Formula; Space group; System; Functional; Remark; Result
monoclinic hafnium dioxide; P2₁/c; niobium–lutetium defect pair (Nb_Hf–Lu_Hf), charge -1, spin 1/2, about C1 symmetry, nucleus: Hf with 7 O at 2.01 to 2.27 Å, 3.4 Å from the atom with the most spin; r2SCAN on HSE06 geometries; "hardly checked against measurements for such a metal; the isotropic part lacks core polarization"; "¹⁷⁷Hf isotropic hyperfine parameter a_iso 4.83 MHz; ¹⁷⁷Hf anisotropic hyperfine parameter b (A∥ = a + 2b) 0.49 MHz"
niobium(IV) carbide; Fm3̄m; magnesium atom occupying a niobium lattice site; optB86b-vdW on r2SCAN geometries; not checked against measurements; dissolution energy of Mg with elemental bulk Mg and Nb as reference states 1.83 eV